Computed values

At the DFT (PBEsol) level, $\mathrm{C_{N}}$ (site 4 of 8) in rhombohedral ordered CrHf$_{0.5}$Zr$_{0.5}$N$_{2}$ (R3m, No. 160) (C doping level: 12.5%) shows a density of states N(E) averaged over approximately E$_{F}$ ± 0.4 eV of 0.403 states/eV per atom, a near-E$_{F}$ spin polarization of 10.23 %, a total spin moment m$_{s}$ of the cell of 7.828 Bohr magnetons and a maximum spin magnetic moment on a single atom of 1.973 Bohr magnetons.

At the r2SCAN meta-GGA level, $\mathrm{Zn_{Al}}$ in rhombohedral ScV$_{2}$AlO$_{6}$ (R3, No. 146) (1 out of 4) shows a near-E$_{F}$ spin polarization of 100 % and a total spin moment m$_{s}$ of the cell of 15 Bohr magnetons.